Calculated properties

compound & space group & functional & result \\
\hline
CrYF$_{6}$ & C2/m & r²SCAN+U+rVV10 shifted to the HSE06 gap & lowest photon energy with direct absorption coefficient α$_{dir}$ ≥ 1 μm⁻¹ 6.02 eV; computed blueshift of the absorption onset from the bandgap 0.24 eV; lowest photon energy with direct absorption coefficient α$_{dir}$ ≥ 10 μm⁻¹ 8.24 eV; absorption coefficient at 589 nm from direct transitions 0.00 per μm; ideal PCE at 0.5 μm absorber thickness (direct transitions only) 0.0 % \\
AuYSb$_{2}$ & P4/nmm & r²SCAN & interband ε$_{2}$ averaged over 800–2500 nm 22 \\
Sr2Mg16Ag & R3m & r²SCAN & formation energy per atom -0.05 eV/atom \\
Mn2PuS4 & Cmcm & r²SCAN & saturation magnetisation μ_0M_s 1.20 T; spin polarisation P(E$_{F}$) 100 % \\
Fe$_{8}$ScY$_{3}$ & R3m & r²SCAN & volume per atom 16.1 Å³ per atom \\
Ni2CuZn4 & I4/mmm & r²SCAN & small-sphere absorption in water over the 400–700 nm range 20 μm²/μm³; small-sphere absorption in water over the 700–1350 nm range 4.4 μm²/μm³ \\
Rh$_{2}$NiMn & I$\bar{4}$m2 & r²SCAN & mean Bader basin volume V$_{Bader}$ of Mn 9.9 Å^3; mean Bader basin volume V$_{Bader}$ of Ni 11.3 Å^3; mean Bader basin volume V$_{Bader}$ of Rh 15.3 Å^3 \\
CsTl2WBr8 & P2/m & r²SCAN+U+rVV10 & volume per atom 33.9 Å³ per atom \\